Calculated properties

formula	symmetry	expt.	functional	calculated E$_g$ [eV]
monoclinic zirconium(IV) oxide	P2$_1$/c, #14	band gap = 5.83 eV (monoclinic, direct)	DFT-HSE06	5.21
Ca3(BO3)As	P63/mmc	-	HSE06 with spin-orbit coupling	3.04
La$_3$VO$_6$	Cmc2$_1$, #36	-	DFT-HSE06	2.59
BaSr2(AsO4)2	R-3m	-	DFT-HSE06	6.10